First-principles data

Formula, Space group, Theory, Calculated direct gap E_g^dir [eV]
La2Sn2O5, P21/m, r2SCAN+rVV10, 2.57